trigonal CdFe2I6Cl2 (P-3) by HSE06 -> calculated Eg^dir 2.23 eV, calculated band gap with SOC 1.91 eV
orthorhombic Sc6Ni5Zn (Cmmm) by r²SCAN -> bulk modulus B0 110 GPa